DFT results

zinc selenide (ZnSe) (#216), cleavage on the (110) plane, cleaved between atomic layers 2.00 Å apart, each surface terminated by both Zn and Se | r²SCAN | traction at a rigid opening displacement of 0.15 Å 6.26 GPa | traction at a rigid opening displacement of 0.3 Å 9.50 GPa | traction at a rigid opening displacement of 0.45 Å 11.0 GPa | traction at a rigid opening displacement of 0.6 Å 11.2 GPa | traction at a rigid opening displacement of 0.8 Å 10.3 GPa | traction at a rigid opening displacement of 1.05 Å 8.29 GPa
one Mo atom on free-standing pristine monolayer h-BN, at 4% biaxial tension | HSE06+rVV10 on r2SCAN+rVV10 geometries (remark: the same calculation in r2SCAN+rVV10 missed its lab check) | binding energy at the most stable site, relative to the free atom (positive = bound) 0.25 eV | ETS (through-sheet penetration, free atom = 0) 4.52 eV